diffusion Monte Carlo on cohesion (with LDA's fixed nodes) gives CaHBr (P4/nmm) a cohesive energy by diffusion Monte Carlo of 3.45 eV per atom.
diffusion Monte Carlo on cohesion (with LDA's fixed nodes) predicts that P (P63/mmc) has a cohesive energy by diffusion Monte Carlo of 3.24 eV per atom. Experiment gives P (white, I-43m) a cohesive energy of 315 kJ/mol (enthalpy of atomization at 298 K).
diffusion Monte Carlo on cohesion (with LDA's fixed nodes) gives Li4Ca3Si2N6 (C2/m) a cohesive energy by diffusion Monte Carlo of 4.52 eV per atom.
diffusion Monte Carlo on cohesion (with LDA's fixed nodes) gives CaSiTeO6 (P312) a cohesive energy by diffusion Monte Carlo of 5.02 eV per atom.